Calculated properties

r2SCAN+U predicts that a neutral vacant Ni site in NiGdO3 (Pnma, orthorhombic) (Ni-rich regime) has an E_f of 4.11 eV.

r2SCAN+rVV10 predicts that a neutral vacant Sb site in Sb2TeSe2 (R3m, rhombohedral) (Wyckoff position 3a at (0, 0, 0.21), Sb-rich limit) has an E_f of 1.25 eV.

r2SCAN meta-GGA predicts that a neutral vacant Sc site in Heusler AlPd2Sc (Sc-rich regime) has an E_f of 1.85 eV.

r2SCAN meta-GGA gives a neutral vacant O site in Bi4Si3O12 (I-43d, cubic) (O-rich regime) an E_f of 4.96 eV.

r2SCAN meta-GGA gives a neutral P vacancy in Sr3P14 (P21/c) (site 4e at 0.39 0.68 0.55, P-rich) an E_f of 1.36 eV.

r2SCAN+rVV10 predicts that a neutral vacant Al site in Cr4AlCuTe8 (F-43m, cubic) (Al-rich regime) has an E_f of 1.57 eV.

r2SCAN meta-GGA gives a neutral vacant La site in Y7LaO12 (I212121, orthorhombic) (La-rich regime) an E_f of 13.14 eV.

r2SCAN meta-GGA predicts that a neutral vacant O site in Ta2Zn3O8 (C2/c, monoclinic) (8f (0.2, 0.38, 0.35), under oxygen-rich growth conditions) has an E_f of 5.16 eV.

r2SCAN meta-GGA gives a neutral vacant Sc site in ScY3O6 (Ia-3, cubic) (Sc-rich regime) an E_f of 14.10 eV.

r2SCAN meta-GGA predicts that a neutral vacant Cu site in Cu3Ga2Se6O18 (P21/c, monoclinic) (in the copper-rich limit, 4e position at fractional coordinates 0.12, 0.12, 0.37) has an E_f of 3.18 eV.

r2SCAN meta-GGA predicts that a neutral vacant Si site in KSi (P-43n, cubic) (Wyckoff position 24i (0.06, 0.43, 0.68), Si-rich limit) has an E_f of 1.54 eV.

r2SCAN meta-GGA predicts that a neutral vacant P site in NbP (I41md, tetragonal) (P-rich regime) has an E_f of 4.38 eV.

r2SCAN meta-GGA predicts that a neutral vacant O site in Ti5CaO11 (Pnma, orthorhombic) (Wyckoff position 4c at (0.42, 0.25, 0.5), O-rich limit) has an E_f of 4.76 eV.

r2SCAN meta-GGA predicts that a neutral vacant O site in MgSc3O (Pm-3m, cubic) (O-rich regime) has an E_f of 7.12 eV.

r2SCAN meta-GGA predicts that a neutral Ba vacancy in BaZnP2O7 (P-1) (Ba-rich) has an E_f of 12.12 eV.

r2SCAN+rVV10 predicts that a neutral Cd vacancy in CdZn4Te4S (Imm2) (Cd-rich) has an E_f of 2.69 eV.

r2SCAN+rVV10 gives a neutral vacant Pa site in Pa2Pb3Se8 (C2/m, monoclinic) (Pa-rich regime) an E_f of 6.25 eV.

r2SCAN meta-GGA gives a neutral vacant S site in Bi2S3O12 (C2/c, monoclinic) (8f (0.19, 0.41, 0.69), under sulfur-rich growth conditions) an E_f of 8.25 eV.

r2SCAN meta-GGA gives a neutral vacant S site in TiO5S (C2/c, monoclinic) (S-rich regime) an E_f of 8.63 eV.

r2SCAN+rVV10 predicts that a neutral vacant Bi site in BiSb3Te6 (R3m, rhombohedral) (Bi-rich regime) has an E_f of 1.49 eV.

r2SCAN+U gives a neutral vacant O site in CoZnSr3O6 (C2/c, monoclinic) (8f (0.07, 0.34, 0.04), under oxygen-rich growth conditions) an E_f of 2.11 eV.

r2SCAN meta-GGA gives a neutral vacant Hf site in FeHfSi (Pnma, orthorhombic) (Hf-rich regime) an E_f of 4.09 eV.

r2SCAN meta-GGA predicts that a neutral vacant Sn site in SnHfO4 (Cmmm, orthorhombic) (Sn-rich regime) has an E_f of 11.80 eV.

r2SCAN+rVV10 gives a neutral vacant Se site in ZnCdSe2 (R3m, rhombohedral) (Wyckoff position 3a at (0, 0, 0.62), Se-rich limit) an E_f of 2.18 eV.

r2SCAN meta-GGA predicts that a neutral vacant Zn site in ZnCdMg30O32 (P4/mmm, tetragonal) (Zn-rich regime) has an E_f of 4.90 eV.

r2SCAN meta-GGA gives a neutral vacant F site in tetragonal LaOF (P4/nmm, tetragonal) (F-rich regime) an E_f of 6.69 eV.

r2SCAN+rVV10 gives a neutral vacant Tl site in NbTlOBr4 (C2, monoclinic) (Tl-rich regime) an E_f of 2.56 eV.

r2SCAN meta-GGA predicts that a neutral vacant Ca site in Ruddlesden-Popper Ti3Ca4O10 (Wyckoff position 8c at (0.01, 0.54, 0.79), Ca-rich limit) has an E_f of 9.37 eV.

r2SCAN meta-GGA predicts that a neutral Bi vacancy in Bi2W2O9 (Pbcn) (Bi-rich) has an E_f of 6.48 eV.

r2SCAN+U gives a neutral vacant Ni site in V2Ni2O7 (P21/c, monoclinic) (in the nickel-rich limit, 4e position at fractional coordinates 0.3, 0.11, 0.18) an E_f of 5.30 eV.

r2SCAN meta-GGA predicts that a neutral vacant La site in delafossite CuLaO2 (La-rich regime) has an E_f of 11.09 eV.

r2SCAN meta-GGA gives a neutral Ga vacancy in Mn2Ga2Si (P-3m1) (Ga-rich) (remark: ends as Mn on Ga's site beside a vacancy of Mn) an E_f of 1.07 eV.